First-principles data

transition-state theory on r2SCAN+rVV10 run on a-Al₂O₃ with a surface OH coverage of 7.2 per nm², reaction O-H* + Ru(tmm)(CO)3 → O-Ru(CO)3(tmm·H)* (Ru(tmm)(CO)3 = tricarbonyl(trimethylenemethane)ruthenium) at a full inhibitor layer of acetic acid (bound by AcOH + OH* → C2H3O2* + H2O; 5.4 per nm²), 1.11 nm² supercell, gas pressure 10 Pa (remark: not checked against measurements; a surface atom is drawn up, over an unknown barrier; from a constrained structure, not a true saddle; one patch of a glass that a learned potential made; the final products' energy is unknown; the reference layer relaxed to a lower form; the slab has a lower form; with estimated vibrations) finished: log10 of the net turnover frequency in s⁻¹ at 150 °C, neglecting competing reactions = -42.0, log10 of the net turnover frequency in s⁻¹ at 250 °C, neglecting competing reactions = -34.3, log10 of the net turnover frequency in s⁻¹ at 350 °C, neglecting competing reactions = -29.0
transition-state theory on HSE06-D3(BJ)//r2SCAN+rVV10 run on a-SiO₂ with a surface OH coverage of 4.1 per nm², reaction MoF6 → MoF5* + F* at a full inhibitor layer of bis(dimethylamino)dimethylsilane (bound by SiMe2(NMe2)2 + H* → SiC4H12N* + C2H7N; 2.1 per nm²), less one molecule per cell,, 1.45 nm² supercell, gas pressure 10 Pa (remark: not checked against measurements; a product has no bond to the surface, and might desorb; its electronic state is in doubt; one patch of a glass that a learned potential made; the product can fall back, so it assumes a further step that takes 1 s; the reference layer relaxed to a lower form; the slab has a lower form; with estimated vibrations) finished: log10 of the net turnover frequency in s⁻¹ at 250 °C, neglecting competing reactions = -14.6, log10 of the net turnover frequency in s⁻¹ at 400 °C, neglecting competing reactions = -11.3, log10 of the net turnover frequency in s⁻¹ at 550 °C, neglecting competing reactions = -9.1